First-principles data

When tetragonal Y2Co5As2 [#123] is calculated with HSEsol, the N(E) within ~0.2 eV of EF is 0.224 states/eV per atom, the spin polarisation of the electronic states near the Fermi level is 2.82 % and the maximum site-projected spin moment is 1.856 μB.
We ran PBEsol on Mo2Mn2FeCoGa2 [P-4m2] and found that its N(E) within ~0.2 eV of EF is 0.823 states/eV per atom.
When cubic LaAuCu4 [#216] is calculated with r²SCAN, the N(E) within ~0.2 eV of EF is 0.493 states/eV per atom, the G_VRH is 30.95 GPa, the E_VRH is 85.20 GPa, the elastic tensor component C11 is 158.4 GPa, the elastic tensor component C12 is 93.04 GPa and the elastic tensor component C44 is 29.83 GPa.
When monoclinic ordered CuGa0.5Al0.5OSe [#5] is calculated with mBEEF, the N(E) within ~0.2 eV of EF is 0.025 states/eV per atom.